α-quartz SiO2 (No. 154), complex of the O vacancy and Zr at the Si position, charge -1, spin 1/2, about C1 symmetry, nucleus: O with 1 Si at 1.58 Å and 1 Zr at 2.01 Å, 2.01 Å from the atom with the most spin | HSE06 | ¹⁷O HFC principal value Aii (lowest in magnitude): 1.03 MHz | ¹⁷O A-tensor eigenvalue of intermediate magnitude: 1.82 MHz | principal component of A(¹⁷O) with the largest absolute value: -12.5 MHz | core-polarization contribution to the ¹⁷O isotropic hyperfine coupling constant: 2.07 MHz
α-Al2O3, complex of the Al vacancy and Cl at the O position, charge -1, spin 1/2, about C1 symmetry, nucleus: O with 4 Al at 1.85 to 2.08 Å, 2.31 Å from the atom with the most spin | HSE06 | ¹⁷O HFC principal value Aii (lowest in magnitude): -9.06 MHz | ¹⁷O A-tensor eigenvalue of intermediate magnitude: -9.24 MHz | principal component of A(¹⁷O) with the largest absolute value: -67.9 MHz | core-polarization contribution to the ¹⁷O isotropic hyperfine coupling constant: 15.9 MHz
monoclinic HfO2 (No. 14), Ni at the Hf position, charge 0, spin 1, about C1 symmetry, nucleus: O with 3 Hf at 2.03 to 2.16 Å, 4.5 Å from the atom with the most spin | HSE06 (remark: the ground state is unsure) | ¹⁷O HFC principal value Aii (lowest in magnitude): -0.04 MHz | ¹⁷O A-tensor eigenvalue of intermediate magnitude: 0.12 MHz | principal component of A(¹⁷O) with the largest absolute value: -8.51 MHz | core-polarization contribution to the ¹⁷O isotropic hyperfine coupling constant: 2.29 MHz
wurtzite ZnO (No. 186), complex of the Zn vacancy and Si at the Zn position, charge +1, spin 1/2, about C1 symmetry, nucleus: O with 4 Zn at 1.97 to 1.98 Å, 3.01 Å from the atom with the most spin | HSE06 | ¹⁷O HFC principal value Aii (lowest in magnitude): 1.28 MHz | ¹⁷O A-tensor eigenvalue of intermediate magnitude: 1.36 MHz | principal component of A(¹⁷O) with the largest absolute value: -14.1 MHz | core-polarization contribution to the ¹⁷O isotropic hyperfine coupling constant: 4.24 MHz